Simulation summary

Formula; Space group; System; Theory; Remark; Result
La3RhAl3Sn2; P-62m; (10-10) surface, 12.9 Å film; optPBE-vdW; -; N(E) within ~0.2 eV of E_F 0.609 states/eV per atom
YHfSb; -; (100)-cut slab, about 8 Å thick (on the ordered crystal's own axes); DFT-LDA; -; N(E) within ~0.2 eV of E_F 1.230 states/eV per atom
orthorhombic BaPt₃As (100); Cmcm, #63; 12.7 Å film; r2SCAN+SOC; -; N(E) within ~0.2 eV of E_F 0.337 states/eV per atom
orthorhombic CaNiIn₂ (001); Cmcm, #63; 3.8 Å film; HSEsol; -; N(E) within ~0.2 eV of E_F 0.791 states/eV per atom
rhombohedral La₂Pd₆B (0001); R-3m, #166; 5.1 Å film; HSE06 hybrid DFT; -; N(E) within ~0.2 eV of E_F 0.318 states/eV per atom
orthorhombic VRh₂Pt (100); Ama2, #40; 8.6 Å film; r2SCAN+SOC; -; N(E) within ~0.2 eV of E_F 1.044 states/eV per atom
tetragonal RuCuAl₃ (110); I4mm, #107; 8.8 Å film; r2SCAN+rVV10; doubtful; N(E) within ~0.2 eV of E_F 0.347 states/eV per atom
orthorhombic Cu₂GeSeTe₂ (100); Imm2, #44; 8.5 Å film; r2SCAN meta-GGA; doubtful; N(E) within ~0.2 eV of E_F 0.291 states/eV per atom
Ti4Ga5Sn; P4/m; (110) surface, 17.9 Å film; HSE06 hybrid DFT; -; N(E) within ~0.2 eV of E_F 0.422 states/eV per atom
rhombohedral Ir (iridium); R-3m, #166; -; vdW-DF-C09; -; "N(E) within ~0.2 eV of E_F 1.058 states/eV per atom; average Fermi velocity 5.446 10⁵ m/s"
MoNiB₂; -; (001)-cut slab, about 13 Å thick (on the ordered crystal's own axes); TM; -; N(E) within ~0.2 eV of E_F 0.313 states/eV per atom
tetragonal Sc₂IrAl (110); P4/mmm, #123; 11.6 Å film; DFT-LDA; -; N(E) within ~0.2 eV of E_F 0.587 states/eV per atom